DFT results

| formula | system | theory | remark | result |
|---|---|---|---|---|
| loss of one H atom from adsorbed CH₃CH₂I to the Ru(0001) surface, leaving CH₃CHI* and H*, at a CH₂CHCHCH₂ precoverage of 2.0 per nm² | 1.02 nm² cell | optB88-vdW//rev-vdW-DF2 | the same calculation in rev-vdW-DF2 missed its lab check on clean surfaces' barriers; any barrier to entering the layer is left out; only an estimate, as no saddle converged; further bonds break past the saddle; the top lies below the separated reactants or products | apparent activation barrier, referenced to the gas-phase reactant -0.64 eV |
| a free-standing (-111) film of 6 cation layers cut from monoclinic (P21/c) ZrO2 | bare, doped with 2 In for Zr and 1 O vacancy per 44 Å² cell, dopants in the middle layers | r2SCAN+rVV10 | not checked against measurements | average ECN of In 5.85; mean In bond distance 2.163 Å; average Bader effective charge of In 1.96 e; min. In–In pair distance 4.20 Å; d_min(In–V_O) 2.18 Å; bond-vector change averaged over bonds far from the dopants 0.03 Å |
| one Br atom on free-standing graphene with a four-atom hole (one C and its three neighbours) whose 6 rim atoms each carry one H | where it lands | HSE06-D3(BJ) on r2SCAN+rVV10 geometries | - | total spin magnetic moment 1 Bohr magnetons |
| 4H-SiC (P63mc) doped with thallium to 3.0×10²¹ cm⁻³ (6.25% of the carbon sites) | periodic array of neutral dopants, site beside 4 Si (hexagonal), at the undoped r2SCAN lattice, site symmetry 3m, no spin-orbit coupling | r²SCAN | not checked against measurements; the structure may be peculiar to so small a cell; another form is close in energy, and other methods may prefer it | theoretical mean energy of the second-lowest impurity band in the gap above the valence band edge 1.75 eV; theoretical bottom of the second-lowest impurity band in the gap above the valence band edge 1.36 eV; theoretical upper band edge of the 2nd-lowest gap impurity band above the VB edge 2.03 eV; band filling of the second-lowest impurity band inside the gap 100 %; on-site Tl contribution to the second-lowest impurity band in the forbidden gap 31 %; projection onto Tl's neighbours of the second-lowest in-gap impurity band 25 % |